Calculated properties

We ran r2SCAN+U on monoclinic manganese iodate [P21] and found that its volumetric mass density is 4.80 g/cc and its decomposition energy (negative if stable) is -7 meV per atom. In experiments on Mn(IO3)2 (hexagonal), the density is 4.9 g/cm³ (298 K).
We ran r²SCAN on hexagonal CaZnSi [P63/mmc] and found that its phonon-limited resistivity at 300 K along the most conductive direction (r2SCAN) is 41.06 μΩ-cm.
When orthorhombic ThCr2B6 [Immm] is calculated with r²SCAN, the median-to-maximum ratio of the plasma frequencies along the three principal axes is 0.80, the planar-surface α_s is 41 %, the daylight transmittance at a film thickness of 200 nm is 0.00 %, the plasmonic figure of merit −ε′/ε″ at 555 nm is 0.00, the optical reflectivity at a wavelength of 555 nm is 52 % and the polarised reflectance contrast ΔR at 555 nm is 12 points.
When triclinic cadmium diphosphate [P-1] is calculated with HSE, the calculated minimum direct energy gap is 5.14 eV, the volumetric mass density is 4.78 g/cc and the decomposition energy (negative if stable) is -21 meV per atom. In experiments on it, the density is 4.965 g/cm³ (288 K).
When monoclinic Na2Cu2HfS4 [C2/m] is calculated with HSE, the calculated minimum direct energy gap is 0.92 eV and the calculated electronic band gap E_g with SOC included is 0.92 eV.
We ran r²SCAN on double perovskite Ca2ScNbO6 and found that its B_0 is 166 GPa.
When ilmenite cobalt metatitanate is calculated with r2SCAN with the gap of HSE06, with independent particles, the film k at 193 nm is 0.67, the 193 nm refractive index (RI) of the film is 2.28 and the thickness for OD 3 at 193 nm is 155 nm.
When orthorhombic Er2NiIn2Sn4 [Cmmm] is calculated with r2SCAN+rVV10, the B_0 is 73 GPa.
When half-Heusler MnPtSn is calculated with r²SCAN, the saturation magnetisation μ_0M_s is 0.77 T, the absolute DOS spin polarization at E_F is 26 % and the energy of the lowest non-ferromagnetic order relative to the ferromagnetic state is 8 meV per magnetic atom. Experiment gives it a saturation moment per atom of 1.17 μB (ground state).
We ran HSE on AlSb [F-43m] and found that its lattice thermal conductivity along the a axis at 300 K from the Boltzmann transport equation with HSE06 is 60.69 W/mK, its bb component of the lattice thermal conductivity tensor at 300 K (BTE with HSE06 force constants) is 60.69 W/mK, its κ_L along c at 300 K (HSE06, phonon BTE) is 60.69 W/mK, its MFP below which phonons contribute 50% of κ_lat at 300 K (HSE06, BTE) is 340.9 nm, its average isotopically pure lattice thermal conductivity at 300 K (BTE, HSE06) is 63.96 W/mK and its fraction of the scattering of heat-carrying phonons arising from four-phonon (4ph) processes in an HSE06 Boltzmann transport calculation at 300 K is 22.6 %. In the lab, it shows a thermal conductivity of 0.56 W/(cm K) (zincblende, 300 K) and a thermal conductivity of 0.6 W/(cm K) (298 K, lattice part).
We ran HSE on BaSe2S [P21] and found that its calculated minimum direct energy gap is 2.11 eV.
We ran r²SCAN on tetragonal Ni7Cu2 [I4/mmm] and found that its shear modulus μ is 94 GPa and its Young modulus is 246 GPa.
When tetragonal ReAlGe [P4/nmm] is calculated with r2SCAN+rVV10, the net magnetization is 0.00 μB/atom.
When trigonal Fe2Al4O9 [P-3c1] (temperature: 300) is calculated with Boltzmann equation in r2SCAN (remark: without scattering by spins), the orientationally averaged κ_lat at 300 K from r2SCAN is 13.73 W/mK, the minimum principal component of κ_ph(300 K) from the BTE at the r²SCAN level is 13.15 W/mK and the max/min LTC anisotropy at 300 K (DFT-r2SCAN + BTE) is 1.13.
When tetragonal Ga4GeSb2Te [I-42m] (bands: hse06, direction: fastest, kelvin: 300, field: 100, length: 50) is calculated with ensemble Monte Carlo (on r2SCAN's valleys corrected by HSE06), the electron drift mobility in the field direction from Monte Carlo simulation is 7700 cm2/V·s.
We ran r2SCAN+rVV10 on orthorhombic Na5AsS4Br2 [Amm2] and found that its net magnetization is 0.00 μB/atom.
When orthorhombic Y3CoO6 [Cmc21] is calculated with r²SCAN, the B_0 is 142 GPa.
We ran HSEsol on rhombohedral SrSn3Se4 [R3m] and found that its optical permittivity ε_opt is 15.68, its frequency of the lowest Γ-point optical mode is 45 1/cm and its ω_max(Γ) with LO–TO splitting is 184 1/cm.
We ran HSE on tetragonal Mg4MnTe4Se [I-4] and found that its highest Γ-point phonon frequency without LO–TO splitting (HSE06) is 282 1/cm, its band strength A of the most intense infrared absorption with the HSE06 hybrid functional is 747 km/mol per formula unit, its total IR intensity per unit volume (HSE06) is 7.88 km/mol per Å³ and its relative contribution of the most intense peak to the total infrared intensity at the HSE06 level is 30 %.
We ran Meep, on r2SCAN+rVV10 on trigonal InAs4Te7 [P-3m1] and found that its wire-grid PER at 248 nm is 10.5 dB and its transmittance of the wire-grid polariser at a wavelength of 248 nm is 39 %.
We ran r²SCAN on tetragonal ZrNi4P2 [P42/mnm] and found that its r2SCAN square-wire resistivity ρ (w = 8 nm, T = 300 K, any SOC correction included) is 48.8 μΩ-cm, its electron Drude lifetime τ_D at T = 300 K from r2SCAN, with spin–orbit correction if any is 10.1 fs, its ρ_ph(77 K) from Ziman's formula (r2SCAN, with any SOC correction) is 5.14 μΩ-cm, its plasma frequency ω_p (r²SCAN, with any spin-orbit correction) is 3.35 eV, its temperature coefficient of the phonon-limited resistivity at 300 K (r2SCAN, with any spin-orbit correction) is 0.384 % per K and its ρ_max/ρ_min over crystal directions is 1.27.
When orthorhombic Zr2CuGeSi3 [Cmcm] is calculated with r²SCAN, the median-to-maximum ratio of the plasma frequencies along the three principal axes is 0.94, the planar-surface α_s is 44 %, the daylight transmittance at a film thickness of 10 nm is 18 %, the plasmonic figure of merit −ε′/ε″ at 633 nm is 0.00, the optical reflectivity at a wavelength of 633 nm is 54 % and the polarised reflectance contrast ΔR at 633 nm is 1 points.
We ran r2SCAN+rVV10 on orthorhombic CrO(PO4) [Pnma] and found that its volumetric mass density is 3.36 g/cc, its decomposition energy (negative if stable) is 11 meV per atom and its energy of cohesion is 5.21 eV/atom.
We ran r²SCAN on the (011) surface of Ca2Ga2S5 [Pbca] (remark: perhaps lowered by a distortion) and found that its surface energy per unit area is 0.60 J/m2.